DFT results

r2SCAN+rVV10 run on t-phase Hf₀.₅Zr₀.₅O₂ (space group P42/nmc) with 6.25 cation% Ce, stress-free, one quasi-random Hf15Zr15Ce2O64 cell (remark: not checked against measurements) finished: tr(ε∞)/3 = 5.08
HSE06 run on monoclinic (P21/c) Hf0.5Zr0.5O2 with Ge on 3.12% of the cation sites and Ti on 3.12% of the cation sites, stress-free, one quasi-random Hf15Zr15GeTiO64 cell (remark: not checked against measurements) finished: tr(ε∞)/3 = 4.42
GGA-PBEsol run on polar orthorhombic (Pca21) Hf₀.₅Zr₀.₅O₂ with Ba on 6.25% of the cation sites and compensating vacancies on 3.12% of the O sites, stress-free, one quasi-random Hf15Zr15Ba2O62 cell (remark: not checked against measurements) finished: tr(ε∞)/3 = 5.26
LDA run on tetragonal (P42/nmc) Hf0.5Zr0.5O2 with Ca on 6.25% of the cation sites and compensating vacancies on 3.12% of the O sites, clamped to the polar phase's (001) plane at 0% biaxial strain, in its own lowest orientation, one quasi-random Hf15Zr15Ca2O62 cell (remark: not checked against measurements; the tetragonal cell is distorted, and is tetragonal only on average) finished: tr(ε∞)/3 = 5.20
GGA-PBEsol run on tetragonal (P42/nmc) HfO2 with Al on 12.5% of the cation sites and compensating vacancies on 3.12% of the O sites, with the dopants filling adjacent cation planes in turn, normal to the polar phase's a axis, stress-free, Hf28Al4O62 cell (remark: not checked against measurements; the tetragonal cell is distorted, and is tetragonal only on average; the cell is held, and may deform if free) finished: tr(ε∞)/3 = 4.90
HSE06 run on Mg/W co-substituted ZrO₂ (monoclinic, P21/c) with cation fractions of 3.12% and 3.12%, respectively, stress-free, one quasi-random Zr30MgWO64 cell (remark: not checked against measurements) finished: tr(ε∞)/3 = 4.53
r2SCAN+rVV10 run on Hf₀.₅Zr₀.₅O₂:Ga (18.8 cat%) in the monoclinic P21/c phase with compensating V_O on 4.69% of sites, stress-free, one quasi-random Hf13Zr13Ga6O61 cell (remark: not checked against measurements; the cell is held, and may deform if free) finished: tr(ε∞)/3 = 4.53
r2SCAN+rVV10 run on polar orthorhombic (Pca21) ZrO₂ with Cd on 6.25% of the cation sites and compensating vacancies on 3.12% of the O sites, stress-free, one quasi-random Zr30Cd2O62 cell (remark: not checked against measurements) finished: tr(ε∞)/3 = 4.99
LDA run on t-phase HfO₂ (space group P42/nmc) with 12.5 cation% Ti, clamped to the polar phase's (111) plane at -2% biaxial strain, in its own lowest orientation, one quasi-random Hf28Ti4O64 cell (remark: not checked against measurements; the tetragonal cell is distorted, and is tetragonal only on average) finished: tr(ε∞)/3 = 5.39
r²SCAN run on ZrO₂ (polar orthorhombic, No. 29) doped with Y and V on 9.38% and 9.38% of the cation sites respectively, stress-free, one quasi-random Zr26Y3V3O64 cell (remark: not checked against measurements; the polar phase is strongly distorted) finished: tr(ε∞)/3 = 5.13